DFT results

pristine wurtzite ZnO(10-10), reaction GaMe3 → GaMe2* + Me* (dissociative adsorption), slab model with a 1.34 nm² lateral cell by r²SCAN+rVV10 -> zero-point correction to the activation barrier (from the adsorbed state) -0.02 eV, zero-point correction to the transition-state energy (relative to the separated reactants) -0.02 eV, zero-point correction to the adsorption energy before reaction 0.00 eV, zero-point correction to the reaction energy (from the separated reactants to the product) -0.01 eV
the reaction Ru(cod)(CO)3* → Ru(cyclo[CCH2CH2CHCHCH2CH2CH])(CO)3* + H* on Ru(0001) precovered with 7.5 CO per nm², 1.59 nm² cell, cod: 1,5-cyclooctadiene by rev-vdW-DF2 (remark: this method missed its lab check on clean surfaces' barriers) -> energy of the transition state relative to the gas-phase reactant -3.10 eV, energy of the transition state less that on the clean surface, both relative to the gas 0.65 eV
a-In–Ga–Zn–O with cation ratio In:Ga:Zn = 4:1:1, In atom (with a share of the trapped electrons; neighbours O at 2.08, 2.13, 2.27 and 2.44 Å; nearest metal In at 2.90 Å; 1.73 Å from the defect) at an O vacancy (charge 0; the missing O was bonded to 3 In; nearest metals In at 1.7 Å, In at 2.1 Å, In at 2.5 Å, In at 3.1 Å and In at 3.1 Å) by r2SCAN meta-GGA (remark: not checked against measurements; a learned potential made the glass; it may ionize in a larger cell; with the core hole its sign may differ) -> initial-state In 1s binding-energy shift (relative to its element's mean in the defect-free film) 0.47 eV, initial-state In 1s binding-energy shift (relative to the same atom without the defect) 0.46 eV
decomposition of surface-bound N2H4 to surface-bound NH2NH and H on Ir(211) with 12.8 coadsorbed F atoms per nm², simulation cell of 1.09 nm² in the surface plane by harmonic transition-state theory on rev-vdW-DF2 (remark: this method missed its lab check on clean surfaces' barriers) -> log10 of the backward rate constant in s⁻¹ (300 °C, per site at unit coverages) 6.1
non-crystalline In-Ga oxide of metal composition In:Ga = 1:1, O atom (neighbours Ga at 1.98 Å (which has 5 O), In at 2.15 Å (6 O), In at 2.17 Å (6 O), In at 2.25 Å (5 O); 2.03 Å from the defect) at an O vacancy holding one H (charge +1; as H on metal; the missing O was bonded to 2 In and 2 Ga; nearest metals Ga at 1.6 Å, In at 2.2 Å, In at 2.3 Å, Ga at 2.6 Å and Ga at 3.6 Å) by LAK ΔSCF on r²SCAN geometries (remark: not checked against measurements; a learned potential made the glass; without the cell's charged background, about 0.2 eV higher per unit of positive charge) -> core-level O 1s binding-energy shift (relative to its element's mean in the defect-free film) 0.00 eV
zinc-blende BN, vanadium substitutional on boron, charge 0, spin 1, about Td symmetry, nucleus: B with 4 N at 1.55 to 1.57 Å, 4.44 Å from the atom with the most spin, mean of 12 alike by HSE06 hybrid DFT -> quadrupole coupling eQVzz/h of ¹¹B -0.10 MHz, net spin on the atom (in its Voronoi cell) 0.000 electrons
O dangling bond (backed by one Al and one H) near the interface of amorphous Al2O3 on monolayer WSe2, 0.9 Å into the amorphous Al2O3 from interface 2, total charge 0, reaction: O-H → bare O + H on a nearby anion by RPBE (remark: one path at one site in one model; not checked against measurements) -> forward barrier 0.90 eV, reverse barrier 0.04 eV, reaction energy (final less initial state) 0.86 eV
uncovered (110) face of tungsten, C atom (bonded to H, 2 C and Ru; C-C 1.44 to 1.47 Å, C-Ru 2.24 Å) of intact adsorbed (benzene)(1,3-cyclohexadiene)ruthenium, at a coverage of 0.88/nm² by r²SCAN ΔSCF on r²SCAN+rVV10 geometries (remark: its lab check passed, but had no case like this; partly dissociated, with a bond stretched by over 18%) -> core-level C 1s binding energy (from the Fermi level, calibrated to one measured line) 284.34 eV
Si(110), with one H on each top Si atom, recoil ejection of H from the surface, kick 25° from the outward normal at a random open azimuth to the H atom, which has 1 H-Si bond to the surface and is outermost, 1.25 nm² cell at 0 K, one trajectory after a recoil of 3.763 eV by r²SCAN molecular dynamics -> rise of the H (at 2.47 fs) 0.56 Å, rise of the H (at 5.16 fs) 1.00 Å, rise of the H (at 10.52 fs) 1.51 Å, rise of the H (at 21.75 fs) 2.01 Å, rise of the H (at 46.34 fs) 2.51 Å
bare hex-La2O3(0001), ordered monolayer of the carboxylic acid C19H38O2 (R-COOH → RCOO* + H*, R = octadecyl, H* on a surface anion), Γ = 2.99 molecules nm⁻², 2/cell by BEEF-vdW on rev-vdW-DF2 geometries (remark: not checked against measurements; includes a rearrangement of the surface) -> reaction energy per molecule (from the uncoated surface and the gas, negative if favourable) -2.71 eV
bare AlN (10-10) substrate, N atom (in C8H24N4Ta; bonded to 2 C and Ta; one of 2 alike) of reacted Ta(NMe2)5 (split into C8H24N4Ta (on Al and N) and C2H6N (on Al)), at a coverage of 0.59/nm² by r²SCAN ΔSCF on r²SCAN+rVV10 geometries (remark: its lab check passed, but had no case like this; other products may be lower) -> core-level N 1s binding energy (from the vacuum level of the adsorbate-free surface, calibrated to one measured line) 404.40 eV, core-level N 1s binding-energy shift (relative to the substrate's own line) 3.29 eV, initial-state part of the N 1s shift (relative to the substrate's own line) 3.17 eV, final-state (screening) part of the N 1s shift (relative to the substrate's own line) 0.12 eV
wurtzite-structure GaN containing 8.33 at.% magnesium and 8.33 at.% silicon relative to total cations, (0001) monodomain film, in-plane biaxial strain +2%, a single quasi-random Ga40Mg4Si4N48 configuration by r2SCAN meta-GGA (remark: not checked against measurements) -> elastic constant C11 313 GPa, elastic constant C12 98 GPa, elastic constant C13 88 GPa, elastic constant C33 336 GPa, elastic constant C44 98 GPa
hydroxylated β-Ga2O3(010), with 5.8 terminal OH and 5.8 bridging OH per nm², Si atom (in Cl5Si2; bonded to 3 Cl and Si) of the adsorbed product of the step O-H* + Si2Cl6 → O-Si(SiCl3)Cl2* + HCl (SiCl3 = trichlorosilyl), coverage 0.73 per nm² by r²SCAN on r²SCAN+rVV10 geometries (remark: the product may have lower forms) -> Bader charge of Si (ground state) 1.92 e, Bader charge of Si (with the core hole, counting its charge) 1.35 e, adsorbate's gain of Bader electrons with the core hole (which overstates the charge transfer) 0.13
surface reaction cyclo[CH(SiI2)CHCHCHCH]* → (C5H5)* + SiI2* over the Co/Si-terminated (110) plane of CoSi2 by harmonic transition-state theory on r²SCAN+rVV10//rev-vdW-DF2 (remark: the same calculation in rev-vdW-DF2 missed its lab check on barriers; an adsorbate has partly split; further bonds break past the saddle) -> log10 of the backward rate constant in s⁻¹ (300 °C, per site at unit coverages) 7.1
noncrystalline SiO2 surface with 4.1 OH per 100 Å², etch step (*O)SiF3 + HCl(g) + NH3(g) → *OH + NH3(g) + SiClF3(g) (HCl breaking the last Si-O back bond, with NH3 as the proton's relay; once the site has reacted with 2 HF), reacting Si initially has nearest neighbors F at 1.56, 1.57 and 1.57 Å and O at 1.60 Å and loses its bond to the one at 1.60 Å, 1.45 nm² cell by r²SCAN+rVV10 (remark: one patch of a glass that a learned potential made; one site of one small amorphous model; the saddle covers only a later part of the step; the surface is metastable, as it has a lower form) -> zero-point correction to the transition-state energy (relative to the separated reactants) 0.20 eV
the gas-phase dissociation Cr(CO)5(CNMe)⁺ → Cr(CO)4(CNMe) + CO⁺, CNMe: methyl isocyanide by ωB97M-V//ωB97X-D3(BJ) (remark: not checked against measurements; far from the other functionals; the double hybrid and the other functionals disagree) -> dissociation energy at 0 K 8.92 eV
zinc-blende GaAs [F-43m], Ga on As's site next to S on As's site, in its lowest form at each charge by HSE06 hybrid DFT (remark: the spin is unsure) -> transition level above valence band (+1/0) 0.24 eV, pressure coefficient of the transition level's height above the valence band (+1/0) -7 meV/GPa, pressure coefficient of the transition level's depth below the conduction band (+1/0) 124 meV/GPa
one Sn adatom on 4H-polytype SiC(0001) with every top Si capped by one H by transition-state theory on rev-vdW-DF2 with r²SCAN+rVV10's prefactor (remark: the same calculation in r2SCAN+rVV10 missed its lab check on barriers; only a scale, as the barrier is under 3 kT) -> rate per path of hopping in the easiest direction (250 °C) 4e+10 s⁻¹, rate per path of hopping in the easiest direction (400 °C) 7.2e+10 s⁻¹
Pca2_1 HfO2 (011) slab in vacuum (8 cation layers), polar axis: c, adsorbed HCl: 3 per face, cell area: 37 Å² by r²SCAN on r²SCAN+rVV10 geometries (remark: not checked against measurements; it may have no barrier to the lower form; some molecules are loosely bound and turn easily; sensitive to the arrangement of H; only metastable) -> vacuum level at the polarization's positive face minus that at its negative face -0.71 eV
amorphous Si3N4 with 4.3 NH2 and 4.3 NH per nm², etch step (*N)SiF3 + HCl(g) → *NH + SiClF3(g) (HCl breaking the last Si-N back bond; once the site has reacted with 2 HF), at the Si that starts bonded to F at 1.57, F at 1.58, F at 1.59 and N at 1.68 Å, whose 1.68 Å bond breaks, 1.16 nm² cell by rev-vdW-DF2//r²SCAN+rVV10 (remark: not checked against measurements; one patch of a glass that a learned potential made; one site of one small amorphous model; the reference surface relaxed to a lower form; the surface is metastable, as it has a lower form) -> reaction energy (from the separated reactants to the separated products, at the best site found) -0.31 eV
SiH3N(CH3)2* → SiH2N(CH3)2* + H* step on CsCl-type RuSi(110) with Ru/Si termination and a N(CH3)2 precoverage of 4.1 nm⁻², slab area 0.97 × 10⁻¹⁴ cm² per cell by RPBE//rev-vdW-DF2 (remark: the surface itself rearranges; the layer rearranges into a higher form than its reference, and a lower one may exist; an earlier saddle may be higher; the top lies below the separated reactants or products) -> energy of the transition state relative to the gas-phase reactant 0.76 eV, energy of the transition state less that on the clean surface, both relative to the gas 1.49 eV
bilayer of SnSSe (S-Sn-Se from the bottom) in AbC AbC stacking, atomic planes listed from the bottom, A/B/C for anions and a/b/c for cations by optB86b-vdW (remark: not checked against measurements) -> calculated band gap 0.70 eV
Co(acac)2 adsorbed on Co/Si-terminated CoSi(100) precovered with 6.4 Cl per nm², 1.56 nm² cell, acac: acetylacetonate by rev-vdW-DF2 -> longest C-C bond length within the adsorbate 1.50 Å, longest Co-O bond length within the adsorbate 1.86 Å, C-O bond length within the adsorbate 1.29 Å
amorphous In-Ga-Zn oxide (In:Ga:Zn = 2:1:3), O atom (bonded to 3 In and 1 Zn; 3.07 Å from the defect) at an O vacancy holding one H (charge -1; as H on metal; the missing O was bonded to 2 In and 2 Zn; nearest metals In at 1.4 Å, In at 2.3 Å, Zn at 2.4 Å, Zn at 3.1 Å and Zn at 3.1 Å) by r2SCAN meta-GGA (remark: not checked against measurements; a learned potential made the glass; it may ionize in a larger cell; metals trap two of the electrons, and in HSE06 such forms are almost never as stable as charge +1; without the cell's charged background, about 0.2 eV higher per unit of positive charge; with the core hole its sign may differ) -> initial-state O 1s binding-energy shift (relative to its element's mean in the defect-free film) -0.02 eV, initial-state O 1s binding-energy shift (relative to the same atom without the defect) 0.02 eV
ordered Hf0.5Zr0.5O2 [Pc, #7], nitrogen substitutional on oxygen paired with a carbon substitutional on oxygen, polar orthorhombic phase, Hf and Zr in alternate (001) planes, charge 0, spin 1/2, on the O site with 2 Hf and 2 Zr at a mean 2.19 Å and the O site with 2 Hf and 2 Zr at a mean 2.19 Å, about C1 symmetry, nucleus: Hf with 6 O at 2.07 to 2.22 Å and 1 C at 2.38 Å, 2.38 Å from the atom with the most spin by HSE06 hybrid DFT (remark: the isotropic part lacks core polarization) -> isotropic ¹⁷⁷Hf hyperfine coupling a 65.7 MHz, axial ¹⁷⁷Hf hyperfine coupling b (A∥ = a + 2b) 5.35 MHz
non-crystalline In-Ga oxide of metal composition In:Ga = 1:5, Ga atom (bonded to 4 O; 2.30 Å from the defect) at interstitial H (charge -1; as H on metal; nearest metals In at 1.7 Å, Ga at 2.3 Å, Ga at 2.7 Å, Ga at 2.9 Å and Ga at 3.0 Å) by LAK on r²SCAN geometries (remark: such values missed their lab check; a learned potential made the glass; usually not the lowest form at this charge; includes a lasting rearrangement of the glass; the sign means little, as η is near 1) -> quadrupole coupling C_Q of ⁷¹Ga 22.7 MHz
an extra Rh atom in amorphous As2Se3, charge -1, Fermi level at mid-gap, mean over cells' lowest sites by PBEsol on r²SCAN geometries (remark: not checked against measurements; a learned potential made the glass; the guest binds to a flaw of the glass in some cells) -> solution energy (against bulk Rh) -0.85 eV, solution energy (against a free Rh atom) -7.52 eV
Pca2_1 ZrO2 (010) slab in vacuum (6 cation layers), polar axis: c, adsorbed H2O: 4 per face, cell area: 27 Å² by HSE06 on r²SCAN+rVV10 geometries (remark: not checked against measurements) -> energy relative to the bulk monoclinic (P21/c) phase and free H2O at 0 K -121.6 meV per cation
one Cs atom on free-standing pristine monolayer GaSe, where it lands by r²SCAN+rVV10 (remark: the spin state depends on the k-mesh) -> Hirshfeld moment of Cs 0.03 μB, net spin moment 1 μB
threefold-coordinated Ge atom with one dangling bond and three Ge neighbours, near the interface between HfO2 and Ge(001), 0.7 Å into the Ge from interface 2, the lower (001) face of Ge against HfO2, total charge 0, reaction: Ge-H + H′2 → Ge-H′ + HH′ by HISS (remark: one path at one site in one model; an end point may not be fully relaxed; more than one step, with one saddle converged; the path dips below its start; not checked against measurements) -> forward barrier 1.44 eV
α-Al2O3 [R-3c], Pt on Al's site, charge +2, spin 1/2, about C1 symmetry by DD-PBE0 on HSE06 geometries -> net spin on all the Al atoms 0.00 electrons, net spin on all the O atoms 0.62 electrons, net spin on all the Pt atoms 0.38 electrons
bare Ti(0001), surface Ti atom (bonded to 2 H and 9 Ti, and to C and N of the adsorbate; 0.3 Å above the adsorbate-free surface's top heavy atom; one of 2 alike) beside reacted SiMe3(NHSiMe3) (split into C6H12NSi2 (on Ti) and 7 × H (on Ti)), coverage 0.84 per nm² by r²SCAN on r²SCAN+rVV10 geometries (remark: other products may be lower) -> Bader charge of Ti (ground state) 1.08 e, Bader charge of Ti (with the core hole, counting its charge) 0.52 e